DFT results

r2SCAN+rVV10 gives LiHCO3 (P2_1) a calculated band gap of 6.50 eV.
r2SCAN gives a (11-20)-oriented surface of Hf2GeSeS4 (P3m1) a surface energy of 0.74 J/m².
r2SCAN gives LiTiO(AsO4) (Pnma) a volume of 11.5 Å³ per atom.
r2SCANh predicts that AgMg31Ti7NbN32 (P1) has a volume of 11.9 Å³ per atom.
r2SCAN predicts that SmIr2Si2 (I4/mmm) (remark: 4f moments left out) has a magnetic moment of 0.00 μB per atom.
r2SCAN predicts that a (11-20)-oriented surface of In4GaAs5 (R3m) has a surface energy of 0.56 J/m².
r2SCAN gives TaCu4 (I4/m) a formation energy of 0.13 eV per atom.
r2SCAN predicts that CaMgGe (Pnma) has a shear modulus of 43 GPa and a Young's modulus of 101 GPa.
r2SCAN+rVV10 predicts that K7Ga9S16 (P1) has a density of 3.02 g/cm³, an energy above competing phases of 30 meV/atom and a cohesive energy of 3.75 eV/atom.
PBEsol gives Pa4ZrN5 (I4/m) a bulk modulus of 242 GPa.
HSE06 predicts that LaSb3S6 (P2_1/c) has a calculated band gap of 2.28 eV.
HSE06 predicts that Zn2PtO4 (Cm) has a calculated least direct gap of 3.12 eV.
r2SCAN gives the (10-10) surface of ThGe (P63/mmc) a surface energy of 0.81 J/m².
r2SCAN predicts that Cu7ZnTa7TcN16 (C2/m) (remark: the magnetic order is undecided) has a magnetic moment of 0.09 μB per atom.
r2SCAN gives Gd4NiHf2O12 (P1) a shear modulus of 84 GPa and a Young's modulus of 218 GPa.
r2SCAN predicts that Na2ZnF4 (Fd-3m) has a density of 3.43 g/cm³, an energy above competing phases of 43 meV/atom and a cohesive energy of 3.80 eV/atom.